{"compound": "tetragonal ZnBiO2F", "space_group": "P4mm, No. 99", "method": "r2SCAN+rVV10", "distance between the nearest zinc and fluorine atoms [Å]": 1.94, "distance between the nearest zinc and oxygen atoms [Å]": 2.03, "distance between the nearest bismuth and oxygen atoms [Å]": 2.23}
{"compound": "monoclinic potassium fluorozirconate", "space_group": "C2/c, No. 15", "method": "r²SCAN", "distance between the nearest zirconium and fluorine atoms [Å]": 2.05, "distance between the nearest potassium and fluorine atoms [Å]": 2.68}
{"compound": "trigonal Ga2Fe2S5", "space_group": "P-3m1, No. 164", "method": "r2SCAN+rVV10", "distance between the nearest gallium and sulfur atoms [Å]": 2.20, "distance between the nearest iron and sulfur atoms [Å]": 2.43}
{"compound": "gamma-silver sulfide iodide", "method": "r²SCAN", "distance between the nearest silver and sulfur atoms [Å]": 2.54, "distance between the nearest silver and iodine atoms [Å]": 3.03}
{"compound": "monoclinic Ru2Ag2O7", "space_group": "C2/m, No. 12", "method": "r²SCAN", "distance between the nearest ruthenium and oxygen atoms [Å]": 1.76, "distance between the nearest silver and oxygen atoms [Å]": 2.30}
{"compound": "cubic NiP2", "space_group": "Pa-3", "method": "r²SCAN", "P–P nearest-neighbor distance [Å]": 2.18, "distance between the nearest nickel and phosphorus atoms [Å]": 2.27}
{"compound": "tetragonal In2ZnGeN4", "space_group": "I-42m, No. 121", "method": "r²SCAN", "distance between the nearest germanium and nitrogen atoms [Å]": 1.88, "distance between the nearest zinc and nitrogen atoms [Å]": 2.09, "distance between the nearest indium and nitrogen atoms [Å]": 2.14}
{"compound": "rhombohedral Ir2CaSr7O12", "space_group": "R32, No. 155", "method": "r²SCAN", "distance between the nearest iridium and oxygen atoms [Å]": 2.05, "distance between the nearest calcium and oxygen atoms [Å]": 2.35, "distance between the nearest strontium and oxygen atoms [Å]": 2.44}
{"compound": "triclinic KMnSe2O8", "space_group": "P-1, No. 2", "method": "r²SCAN", "distance between the nearest selenium and oxygen atoms [Å]": 1.61, "distance between the nearest manganese and oxygen atoms [Å]": 1.91, "distance between the nearest potassium and oxygen atoms [Å]": 2.79}
{"compound": "orthorhombic manganese(II) tetrafluoroborate", "space_group": "Pnma, No. 62", "method": "r2SCAN+U", "distance between the nearest boron and fluorine atoms [Å]": 1.36, "distance between the nearest manganese and fluorine atoms [Å]": 2.13}
{"compound": "orthorhombic ZrSr3F10", "space_group": "Cmcm, No. 63", "method": "r²SCAN", "distance between the nearest zirconium and fluorine atoms [Å]": 2.03, "distance between the nearest strontium and fluorine atoms [Å]": 2.46}
{"compound": "monoclinic SrFePO4F2", "space_group": "P2_1/c, No. 14", "method": "r2SCAN+U", "distance between the nearest phosphorus and oxygen atoms [Å]": 1.51, "distance between the nearest iron and oxygen atoms [Å]": 1.93, "distance between the nearest iron and fluorine atoms [Å]": 1.94, "distance between the nearest strontium and fluorine atoms [Å]": 2.53}